Q: What does HSE06 ΔSCF give for a Si atom (bonded to 4 O at 1.58 to 1.76 Å; 2.4 Å from the defect's centre; 6.0 Å into the amorphous SiO2 from the other interface) at interstitial H (charge +1; 4.9 Å into the amorphous SiO2 from the interface) in a stack of SiO$_{2}$ on Si$_{0.75}$Ge$_{0.25}$(110) pseudomorphic to Si (remark: atoms' shifts narrowly missed their lab check; one small model of the interface; the frozen core made Si's shifts 12% too large in test molecules; includes this model's interface dipole)?
A: The Si 2p core-level shift (CLS) from the mean binding energy inside the Si$_{0.75}$Ge$_{0.25}$ in the absence of the defect is 5.73 eV.

Q: What does r²SCAN ΔSCF on HSE06 geometries give for a Si atom (bonded to 3 O at 1.59 to 1.61 Å and 1 F at 1.63 Å; bonded to the added F; 1.3 Å into the amorphous SiO2 from the interface) at an O vacancy with added 2 F (charge 0; 0.5 Å into the amorphous HfO2 from the interface) in a stack of amorphous HfO2 on amorphous SiO2 (remark: atoms' shifts narrowly missed their lab check; one small model of the interface; includes a wider rearrangement of the stack; the frozen core made Si's shifts 12% too large in test molecules)?
A: The Si 2p chemical shift relative to the same atom in the absence of the defect is 1.23 eV.